First-principles data

formula & system & method & remark & adsorption Gibbs free energy ΔG_ads(T, p) at T = 200 °C and p = 10 Pa, harmonic approximation [eV] & adsorption Gibbs free energy ΔG_ads(T, p) at T = 300 °C and p = 10 Pa, harmonic approximation [eV] & adsorption Gibbs free energy ΔG_ads(T, p) at T = 400 °C and p = 10 Pa, harmonic approximation [eV] \\
\hline
chd adsorbed on Ru/Si-terminated CsCl-type RuSi(110) & chd: 1,3-cyclohexadiene & r2SCAN+rVV10//rev-vdW-DF2 & the same calculation in rev-vdW-DF2 missed its lab check on binding energies & -0.26 & 0.02 & 0.30 \\
MoCl3 adsorbed on Mo(111) & - & optB88-vdW//rev-vdW-DF2 & the same calculation in rev-vdW-DF2 missed its lab check on binding energies; some starts fell apart, so it may be short-lived & -5.61 & -5.33 & -5.04 \\
RhF4 adsorbed on Al/Rh-terminated RhAl(110) & - & rev-vdW-DF2 & this method missed its lab check on binding energies & -5.09 & -4.80 & -4.52 \\
Si2H6 adsorbed on Si/Ti-terminated C54-TiSi2(131) (axes a < b < c) & - & rev-vdW-DF2 & this method missed its lab check on binding energies & -0.50 & -0.24 & 0.01 \\
Al(CH3CH(CH2)CH3)3 on the Al/Sc-terminated Al3Sc(111) surface & - & r2SCAN+rVV10//rev-vdW-DF2 & the same calculation in rev-vdW-DF2 missed its lab check on binding energies & -0.13 & 0.17 & 0.47 \\
SiI3OH adsorbed on Mo/Si-terminated tetragonal MoSi2(110) & - & rev-vdW-DF2 & this method missed its lab check on binding energies & -1.59 & -1.31 & -1.03 \\
Cl atom adsorbed on the Co/Si-terminated (110) surface of CoSi2 & - & RPBE//rev-vdW-DF2 & the same calculation in rev-vdW-DF2 missed its lab check on binding energies & -1.90 & -1.69 & -1.49 \\
AlCl3 adsorbed on Ru(0001) & - & optB88-vdW//rev-vdW-DF2 & the same calculation in rev-vdW-DF2 missed its lab check on binding energies; some starts fell apart, so it may be short-lived & -1.06 & -0.82 & -0.58 \\
Al(N,N'-dimethylacetamidinate)I2 fragment on Al/Co-terminated CoAl(110) & Me-amd: N,N'-dimethylacetamidinate & rev-vdW-DF2 & this method missed its lab check on binding energies; an adsorbate has partly split & -2.05 & -1.76 & -1.47 \\
CH3CH2CH3 adsorbed on Cu(111) & - & rev-vdW-DF2 & this method missed its lab check on binding energies & 0.75 & 0.96 & 1.17 \\
adsorbed CH4 on Si-terminated tetragonal WSi2(112) & - & r2SCAN+rVV10//rev-vdW-DF2 & the same calculation in rev-vdW-DF2 missed its lab check on binding energies & 0.65 & 0.80 & 0.94 \\
cyclo[C(CH2CH3)(SiH3)CHCHCHCH] adsorbed on Ni/Si-terminated NiSi(010) (axes b < a < c) & - & optB88-vdW//rev-vdW-DF2 & the same calculation in rev-vdW-DF2 missed its lab check on binding energies & -0.94 & -0.60 & -0.27 \\
SiH3N(C(CH3)(NCH(CH3)2))(CH(CH3)2) adsorbed on Ni-terminated δ-Ni2Si(100) (axes b < a < c) & - & rev-vdW-DF2 & this method missed its lab check on binding energies & -1.23 & -0.90 & -0.58 \\
C2H2 adsorbed on Al-terminated Al3Ta(110) & - & r2SCAN+rVV10//rev-vdW-DF2 & the same calculation in rev-vdW-DF2 missed its lab check on binding energies & -0.62 & -0.36 & -0.11 \\
atomic Br adsorbed on Mo/N-terminated β-Mo2N(001) & - & optB88-vdW//rev-vdW-DF2 & the same calculation in rev-vdW-DF2 missed its lab check on binding energies & -3.00 & -2.80 & -2.60 \\
Ir(CH2CHCH2)(CO)3 on the (111) surface of iridium & - & optB88-vdW//rev-vdW-DF2 & the same calculation in rev-vdW-DF2 missed its lab check on binding energies; a bond is so stretched that an adsorbate may be little more than its pieces; a ligand is bound by another atom than usual; some starts fell apart, so it may be short-lived & -2.18 & -1.85 & -1.53 \\
CH3 adsorbate on the Al/Ir-terminated IrAl(110) facet & - & r2SCAN+rVV10//rev-vdW-DF2 & the same calculation in rev-vdW-DF2 missed its lab check on binding energies & -0.75 & -0.52 & -0.30 \\
NiCl2 on Si-terminated NiSi2(111) & - & optB88-vdW//rev-vdW-DF2 & the same calculation in rev-vdW-DF2 missed its lab check on binding energies & -1.93 & -1.68 & -1.43 \\
SiClF3 adsorbate on the Co/Si-terminated CoSi(100) facet & - & r2SCAN+rVV10//rev-vdW-DF2 & the same calculation in rev-vdW-DF2 missed its lab check on binding energies; the slab's lower magnetic state isn't used & 0.65 & 0.89 & 1.12 \\
BH2F adsorbed on W(110) & - & RPBE//rev-vdW-DF2 & the same calculation in rev-vdW-DF2 missed its lab check on binding energies & -0.49 & -0.24 & 0.01 \\
CH3CCH adsorbed on Al-terminated RuAl(100) & - & RPBE//rev-vdW-DF2 & the same calculation in rev-vdW-DF2 missed its lab check on binding energies; the program warned about an electronic state & 0.09 & 0.35 & 0.60 \\
IrF4 adsorbed on Si-terminated IrSi(011) (axes b < a < c) & - & optB88-vdW//rev-vdW-DF2 & the same calculation in rev-vdW-DF2 missed its lab check on binding energies; some starts fell apart, so it may be short-lived & -3.29 & -3.02 & -2.75 \\
HCN on Si-terminated Mo5Si3(110) & - & r2SCAN+rVV10//rev-vdW-DF2 & the same calculation in rev-vdW-DF2 missed its lab check on binding energies & -0.54 & -0.28 & -0.03 \\
AlHI2 adsorbed on Al-terminated Al3Ti(110) & - & r2SCAN+rVV10//rev-vdW-DF2 & the same calculation in rev-vdW-DF2 missed its lab check on binding energies & -1.12 & -0.85 & -0.58 \\